{"compound": "Cs3ZnCl5", "space_group": "I4/mcm", "system": "(112) surface", "method": "DFT-r2SCAN", "specific surface energy [J/m^2]": 0.2}
{"compound": "Nd3MgAlS7", "space_group": "P63", "system": "(21-31) surface", "method": "DFT-r2SCAN", "specific surface energy [J/m^2]": 0.8}
{"compound": "LiAgAlBS₄(123) surface", "space_group": "I4̄", "method": "DFT-r2SCAN", "remark": "may be polar", "specific surface energy [J/m^2]": 0.6}
{"compound": "rhombohedral Sb", "space_group": "R-3m", "system": "(01-12) surface", "method": "r2SCAN+rVV10", "specific surface energy [J/m^2]": 0.4}
{"compound": "Sc₆Ta₂C₇(112̄) surface", "space_group": "C2/m", "method": "DFT-r2SCAN", "specific surface energy [J/m^2]": 1.4}
{"compound": "HfMo₇(130) surface", "space_group": "C2/m", "method": "DFT-r2SCAN", "specific surface energy [J/m^2]": 3.1}
{"compound": "GaAl₂Te₃(001) surface", "space_group": "Cmc2₁", "method": "r2SCAN+D4", "specific surface energy [J/m^2]": 0.1}
{"compound": "MgNiAl₂(103) surface", "space_group": "P4/mmm", "system": "spin-unpolarized", "method": "DFT-r2SCAN", "specific surface energy [J/m^2]": 1.1}
{"compound": "Cd₃BeTe₄(210) surface", "space_group": "Pmn2₁", "method": "r2SCAN+rVV10", "specific surface energy [J/m^2]": 0.4}
{"compound": "Ti₃NbTc₄(211) surface", "space_group": "I4/mmm", "method": "DFT-r2SCAN", "specific surface energy [J/m^2]": 3.0}
{"compound": "FeSi(111) surface", "space_group": "Pnma", "method": "DFT-r2SCAN", "specific surface energy [J/m^2]": 1.9}
{"compound": "Be₃TaN₃(101̄0) surface", "space_group": "P6₃/mmc", "method": "DFT-r2SCAN", "specific surface energy [J/m^2]": 2.1}
{"compound": "Rb₂CdO₂(201) surface", "space_group": "Pbcn", "method": "r2SCAN+rVV10", "remark": "perhaps lowered by a distortion", "specific surface energy [J/m^2]": 0.6}
{"compound": "PdThSe₂(101̄) surface", "space_group": "P2₁/c", "method": "DFT-r2SCAN", "remark": "may be polar", "specific surface energy [J/m^2]": 0.7}
{"compound": "NaSn6Ge24MoTe32", "space_group": "Cm", "system": "(001) surface", "method": "r2SCAN+rVV10", "specific surface energy [J/m^2]": 0.4}
{"compound": "SrNi₃In₂(213̄1) surface", "space_group": "P6/mmm", "system": "spin-unpolarized", "method": "DFT-r2SCAN", "specific surface energy [J/m^2]": 1.1}
{"compound": "AgHg₂GaSe₄(101) surface", "space_group": "I4̄", "method": "DFT-r2SCAN", "specific surface energy [J/m^2]": 0.3}
{"compound": "Ti7WRu6", "space_group": "R-3", "system": "(4-3-11) surface", "method": "DFT-r2SCAN", "specific surface energy [J/m^2]": 3.0}
{"compound": "Ti₄CN₃(100) surface", "space_group": "Pm3̄m", "method": "DFT-r2SCAN", "specific surface energy [J/m^2]": 1.5}
{"compound": "NbOI₃(100) surface", "space_group": "C2", "method": "r2SCAN+rVV10", "specific surface energy [J/m^2]": 0.2}
{"compound": "Ta₄AlC₃ MAX phase(101̄0) surface", "method": "DFT-r2SCAN", "specific surface energy [J/m^2]": 2.2}
{"compound": "Pd₅Tl₃(101̄) surface", "space_group": "C2/c", "method": "DFT-r2SCAN", "specific surface energy [J/m^2]": 1.0}
{"compound": "HfB₂O₅(102̄) surface", "space_group": "P2₁/c", "method": "DFT-r2SCAN", "specific surface energy [J/m^2]": 1.3}
{"compound": "V₃Re₂Os₂Al(100) surface", "space_group": "I4/mmm", "method": "DFT-r2SCAN", "specific surface energy [J/m^2]": 3.2}